Calculated properties

When GaPt₂CaSi [P4/nmm] is calculated with HSE12s, the density of electronic states g(E) within roughly 0.2 eV on either side of the Fermi level is 0.453 states/eV per atom.